First-principles data

Task: estimate the PET-MAD-S 1.6+D3(BJ) (machine-learned potential) result for Zn6SSe2Te3 [Amm2, no. 38].
Answer: volume 25 Å³/atom

Q: What does B1WC give for Cs2NaP [P63/mmc, no. 194]?
A: The volume is 37 Å³/atom.